First-principles data

r2SCAN gives Ti6PtZn in Pm-3 a distance between nearest titanium atoms of 2.51 angstrom, a minimum Ti–Pt interatomic distance of 2.82 angstrom and a minimum Ti–Zn interatomic distance of 2.82 angstrom. r2SCAN predicts that Cs2SiB4O9 in #5 has a minimum B–O interatomic distance of 1.36 angstrom, a minimum Si–O interatomic distance of 1.61 angstrom and a minimum Cs–O interatomic distance of 3.08 angstrom. r2SCAN predicts that LaCo3Ni2 in #191 has a distance between nearest cobalt atoms of 2.45 angstrom, a minimum Co–Ni interatomic distance of 2.50 angstrom and a minimum La–Ni interatomic distance of 2.83 angstrom. r2SCAN gives Zr6CN5 in C2/m a minimum Zr–C interatomic distance of 2.27 angstrom and a minimum Zr–N interatomic distance of 2.29 angstrom. r2SCAN+rVV10 predicts that C10H14Cl2N2O2Pd in #2 has a minimum H–C interatomic distance of 1.08 angstrom, a minimum N–C interatomic distance of 1.32 angstrom, a minimum C–O interatomic distance of 1.35 angstrom, a minimum N–Pd interatomic distance of 1.99 angstrom and a minimum Pd–Cl interatomic distance of 2.31 angstrom. r2SCAN gives CaMg3In2 in #12 a minimum Mg–In interatomic distance of 2.88 angstrom and a minimum Ca–In interatomic distance of 3.33 angstrom. r2SCAN predicts that CeSm5N6 in C2/m has a minimum Ce–N interatomic distance of 2.47 angstrom and a minimum Sm–N interatomic distance of 2.51 angstrom. r2SCAN gives Na3Pa2TiSe6 in #12 a minimum Ti–Se interatomic distance of 2.75 angstrom, a minimum Pa–Se interatomic distance of 2.82 angstrom and a minimum Na–Se interatomic distance of 2.93 angstrom. r2SCAN predicts that LaAu4In5 in #12 has a minimum Au–In interatomic distance of 2.69 angstrom and a minimum La–Au interatomic distance of 3.16 angstrom. r2SCAN predicts that Hg5Tl2Te in Cm has a distance between nearest mercury atoms of 3.03 angstrom, a minimum Tl–Te interatomic distance of 3.12 angstrom and a minimum Hg–Tl interatomic distance of 3.16 angstrom. r2SCAN+rVV10 predicts that C12H16ClN5O2S in #2 has a minimum H–O interatomic distance of 0.99 angstrom, a minimum H–N interatomic distance of 1.04 angstrom, a minimum C–H interatomic distance of 1.08 angstrom, a minimum C–N interatomic distance of 1.31 angstrom, a minimum C–O interatomic distance of 1.34 angstrom and a distance between nearest carbon atoms of 1.38 angstrom. r2SCAN predicts that Ni19Ge12 in #5 has a minimum Ni–Ge interatomic distance of 2.32 angstrom. r2SCAN predicts that AgZn3Al4 in C2/m has a minimum Zn–Al interatomic distance of 2.73 angstrom, a minimum Ag–Zn interatomic distance of 2.75 angstrom and a distance between nearest aluminum atoms of 2.75 angstrom. r2SCAN+rVV10 predicts that Ba5YSe6 in C2/m has a minimum Y–Se interatomic distance of 2.97 angstrom and a minimum Ba–Se interatomic distance of 3.22 angstrom. r2SCAN predicts that Ca2MgPt2In3 in #8 has a minimum Mg–Pt interatomic distance of 2.74 angstrom, a minimum Pt–In interatomic distance of 2.76 angstrom and a minimum Ca–Pt interatomic distance of 2.94 angstrom. r2SCAN+rVV10 predicts that RbK2GaI4 in #10 has a minimum Ga–I interatomic distance of 3.40 angstrom, a minimum K–I interatomic distance of 3.43 angstrom and a minimum Rb–I interatomic distance of 3.55 angstrom. r2SCAN predicts that Sc3Pt2Ga4 in #12 has a minimum Pt–Ga interatomic distance of 2.54 angstrom and a minimum Sc–Ga interatomic distance of 2.78 angstrom. r2SCAN gives HfZr4O in #15 a minimum Zr–O interatomic distance of 2.26 angstrom and a minimum Hf–Zr interatomic distance of 3.17 angstrom. r2SCAN+rVV10 predicts that Y2SnI2 in #166 has a minimum Y–Sn interatomic distance of 3.03 angstrom and a minimum Y–I interatomic distance of 3.17 angstrom. r2SCAN gives Rb4Sr3UO8 in #166 a minimum U–O interatomic distance of 2.12 angstrom, a minimum Sr–O interatomic distance of 2.46 angstrom and a minimum Rb–O interatomic distance of 2.87 angstrom. r2SCAN predicts that LaMgCu10 in #47 has a distance between nearest copper atoms of 2.43 angstrom, a minimum Mg–Cu interatomic distance of 2.69 angstrom and a minimum La–Cu interatomic distance of 2.96 angstrom. r2SCAN predicts that Bi4CrS7 in #12 has a minimum Cr–S interatomic distance of 2.41 angstrom and a minimum Bi–S interatomic distance of 2.62 angstrom. r2SCAN predicts that PtCuZn in #44 has a minimum Pt–Cu interatomic distance of 2.64 angstrom and a minimum Cu–Zn interatomic distance of 2.65 angstrom. r2SCAN predicts that PdPtCu2 in P4/mmm has a minimum Pd–Cu interatomic distance of 2.62 angstrom and a minimum Pt–Cu interatomic distance of 2.62 angstrom.